Simulation summary

## zero-bias MIM junction of FE Hf0.5Zr0.5O2(001) (Pca2_1) with Ir(111) on both sides, 8 cation planes thick, ordered alloy, fcc Ir strained to fit the film, abrupt single-domain model, polarization counted from cubic fluorite, at the interface that the polarization points toward
r²SCAN+rVV10 results
remark: not checked against measurements; the electrode is strained by up to 6.7%; the film reconstructed here
areal density of contacts from the film's O to the electrode's Ir: 5.0 per nm²
shortest length of contacts from the film's O to the electrode's Ir: 2.12 Å
mean length of contacts from the film's O to the electrode's Ir: 2.14 Å
areal density of contacts from the film's Zr to the electrode's Ir: 15.1 per nm²
shortest length of contacts from the film's Zr to the electrode's Ir: 2.72 Å
mean length of contacts from the film's Zr to the electrode's Ir: 3.27 Å

## a shorted capacitor of tetragonal (P4mm) KNbO3 (001) between Ir(001) electrodes, 17 cation planes thick, ending in KO, fcc Ir strained to fit the film, abrupt single-domain model, at the interface that the polarization points away from
r²SCAN+rVV10 results
remark: not checked against measurements
areal density of contacts from the film's O to the electrode's Ir: 6.3 per nm²
shortest length of contacts from the film's O to the electrode's Ir: 1.99 Å
mean length of contacts from the film's O to the electrode's Ir: 1.99 Å
areal density of contacts from the film's K to the electrode's Ir: 31.7 per nm²
shortest length of contacts from the film's K to the electrode's Ir: 2.72 Å
mean length of contacts from the film's K to the electrode's Ir: 3.52 Å

## orthorhombic (Pca2_1) Hf0.5Zr0.5O2(001) ferroelectric capacitor with O-terminated IrO2(100) electrodes at zero bias, 8 cation planes thick, ordered alloy, rutile IrO2 strained to fit the film, abrupt single-domain model, polarization counted from cubic fluorite, at the interface that the polarization points toward
r²SCAN+rVV10 results
remark: not checked against measurements; the film became distorted at an interface; the film reconstructed here
areal density of contacts from the film's O to the electrode's Ir: 7.6 per nm²
shortest length of contacts from the film's O to the electrode's Ir: 1.90 Å
mean length of contacts from the film's O to the electrode's Ir: 2.01 Å
areal density of contacts from the film's Hf to the electrode's O: 5.0 per nm²
shortest length of contacts from the film's Hf to the electrode's O: 2.04 Å
mean length of contacts from the film's Hf to the electrode's O: 2.13 Å

## a shorted capacitor of polar (Pca21) ZrO2 (001) between O-ended IrO2(100) electrodes, 8 cation planes thick, rutile IrO2 strained to fit the film, single domain, polarization counted from cubic fluorite, polarity named as it started, at the interface that the polarization points toward
r²SCAN+rVV10 results
remark: not checked against measurements; the film didn't stay uniform, so its phase and any polarization are only the starting ones; an electrode reconstructed; an interface reacted; the film reconstructed here
areal density of contacts from the film's O to the electrode's Ir: 7.5 per nm²
shortest length of contacts from the film's O to the electrode's Ir: 1.95 Å
mean length of contacts from the film's O to the electrode's Ir: 2.00 Å
areal density of contacts from the film's Zr to the electrode's O: 10.0 per nm²
shortest length of contacts from the film's Zr to the electrode's O: 2.04 Å
mean length of contacts from the film's Zr to the electrode's O: 2.27 Å

## tetragonal (P4mm) PbTiO3(001) sandwiched between short-circuited Ir(001) electrodes, 17 cation planes thick, ending in TiO2, fcc Ir strained to fit the film, abrupt single-domain model, at the interface that the polarization points away from
r²SCAN+rVV10 results
remark: not checked against measurements
areal density of contacts from the film's O to the electrode's Ir: 13.3 per nm²
shortest length of contacts from the film's O to the electrode's Ir: 2.04 Å
mean length of contacts from the film's O to the electrode's Ir: 2.04 Å
areal density of contacts from the film's Ti to the electrode's Ir: 26.6 per nm²
shortest length of contacts from the film's Ti to the electrode's Ir: 2.98 Å
mean length of contacts from the film's Ti to the electrode's Ir: 2.98 Å